Computed values

When a short-circuited Re(0001)/Hf0.5Zr0.5O2(111)/Re(0001) capacitor with a polar Pca2_1 film (6 cation planes thick, ordered alloy, hcp Re strained to fit the film, abrupt single-domain model, polarization counted from cubic fluorite, at the interface that the polarization points away from) is calculated with r²SCAN+rVV10 (remark: not checked against measurements), the areal density of O(film)–Re(electrode) contacts is 11.0 per nm², the smallest interatomic separation between film-side O and electrode-side Re is 2.03 angstrom, the mean contact distance between the film's oxygen and the electrode's rhenium atoms is 2.25 angstrom, the areal density of Hf(film)–Re(electrode) contacts is 15.5 per nm², the smallest interatomic separation between film-side Hf and electrode-side Re is 3.06 angstrom and the mean contact distance between the film's hafnium and the electrode's rhenium atoms is 3.46 angstrom.